DFT results

1. H interstitial in amorphous In-Ga-Zn-O (In:Ga:Zn = 3:1:2), 168-atom sample no. 6, Fermi level at the conduction band minimum, against ½H2: DFT-HSE06 (remark: a learned potential made the glass; not checked against measurements; includes a lasting rearrangement of the glass) formation energy at the most stable site (charge -1, as a hydroxyl beside two trapped electrons) 0.91 eV
2. interstitial H in amorphous InGaZnO4, 168-atom sample no. 1, Fermi level at the conduction band minimum, against ½H2: HISS (remark: a learned potential made the glass; not checked against measurements; includes a lasting rearrangement of the glass) formation energy at the most stable site (charge -1, as a hydroxyl beside two trapped electrons) -0.35 eV
3. H interstitial in amorphous Ga-Zn-O (Ga:Zn = 2:1), 168-atom sample no. 3, Fermi level at the conduction band minimum, against ½H2: DFT-r2SCAN (remark: a learned potential made the glass; not checked against measurements) formation energy at the most stable site (charge +1) -0.76 eV, formation energy at the most stable site (charge -1, counting only the hydride at -1) 0.37 eV
4. interstitial H in amorphous In2O3, 180-atom sample no. 4, Fermi level at the conduction band minimum, against ½H2: DD-PBE0 (remark: a learned potential made the glass; not checked against measurements; includes a lasting rearrangement of the glass) formation energy at the most stable site (charge -1, as a hydroxyl beside two trapped electrons) -0.26 eV
5. O vacancy in amorphous In–Ga–O with a cation ratio In:Ga of 1:5, 180-atom sample no. 7, Fermi level at the conduction band minimum, against ½O2: DFT-HSE06 (remark: a learned potential made the glass; not checked against measurements) formation energy at the most stable site (charge +2) 2.90 eV, formation energy at the most stable site (charge 0) 2.88 eV
6. oxygen vacancy (V_O) in amorphous indium gallium zinc oxide with In:Ga:Zn = 2:1:2, 161-atom sample no. 5, Fermi level at the conduction band minimum, against ½O2: HSE06 (relaxed in HSE06) (remark: a learned potential made the glass; not checked against measurements; corrected for the glass's own relaxation) formation energy at the most stable site (charge +2) 1.76 eV
7. H interstitial in amorphous In-Ga-O (In:Ga = 1:1), 180-atom sample no. 3, Fermi level at the conduction band minimum, against ½H2: DFT-HSE06 (remark: a learned potential made the glass; not checked against measurements) formation energy at the most stable site (charge +1) -1.13 eV, formation energy at the most stable site (charge -1, counting only the hydride at -1) 1.05 eV
8. an O vacancy in amorphous In-Ga oxide (In:Ga = 3:1), 180-atom sample no. 2, Fermi level at the conduction band minimum, against ½O2: HISS (remark: a learned potential made the glass; not checked against measurements) formation energy at the most stable site (charge +2) 2.17 eV, formation energy at the most stable site (charge 0) 3.07 eV
9. oxygen vacancy (V_O) in amorphous indium gallium zinc oxide with In:Ga:Zn = 1:2:1, 171-atom sample no. 5, Fermi level at the conduction band minimum, against ½O2: HISS (remark: a learned potential made the glass; not checked against measurements; corrected for the glass's own relaxation) formation energy at the most stable site (charge +2) 3.81 eV, formation energy at the most stable site (charge 0) 2.60 eV
10. H interstitial in amorphous In-Ga-Zn-O (In:Ga:Zn = 1:3:6), 154-atom sample no. 4, Fermi level at the conduction band minimum, against ½H2: DD-PBE0 (remark: a learned potential made the glass; not checked against measurements) formation energy at the most stable site (charge +1) -0.33 eV, formation energy at the most stable site (charge -1, counting only the hydride at -1) -0.86 eV
11. oxygen vacancy in amorphous Ga2O3, 180-atom sample no. 8, Fermi level at the conduction band minimum, against ½O2: HISS (remark: a learned potential made the glass; not checked against measurements) formation energy at the most stable site (charge +2) 5.41 eV, formation energy at the most stable site (charge 0) 3.29 eV
12. H interstitial in amorphous In-Ga-O (In:Ga = 2:1), 180-atom sample no. 3, Fermi level at the conduction band minimum, against ½H2: DFT-r2SCAN (remark: a learned potential made the glass; not checked against measurements) formation energy at the most stable site (charge +1) -1.50 eV, formation energy at the most stable site (charge -1, counting only the hydride at -1) 1.18 eV
13. oxygen vacancy (V_O) in amorphous indium gallium zinc oxide with In:Ga:Zn = 1:4:1, 174-atom sample no. 8, Fermi level at the conduction band minimum, against ½O2: DFT-HSE06 (remark: a learned potential made the glass; not checked against measurements) formation energy at the most stable site (charge +2) 2.88 eV, formation energy at the most stable site (charge 0) 2.67 eV
14. H interstitial in amorphous In-Ga-Zn-O (In:Ga:Zn = 2:3:1), mean over samples, Fermi level at the conduction band minimum, against ½H2: HISS (remark: a learned potential made the glass; not checked against measurements) formation energy at the most stable site (charge +1) -0.75 eV, formation energy at the most stable site (charge -1, counting only the hydride at -1) 0.15 eV
15. an O vacancy in amorphous In-Ga-Zn oxide (In:Ga:Zn = 3:2:1), 174-atom sample no. 7, Fermi level at the conduction band minimum, against ½O2: HSE06 (relaxed in HSE06) (remark: a learned potential made the glass; not checked against measurements) formation energy at the most stable site (charge +2) 2.30 eV, formation energy at the most stable site (charge 0) 2.41 eV
16. interstitial H in amorphous In-Ga-Zn oxide (In:Ga:Zn = 4:1:1), 174-atom sample no. 2, Fermi level at the conduction band minimum, against ½H2: HISS (remark: a learned potential made the glass; not checked against measurements; includes a lasting rearrangement of the glass) formation energy at the most stable site (charge -1, as a hydroxyl beside two trapped electrons) 0.13 eV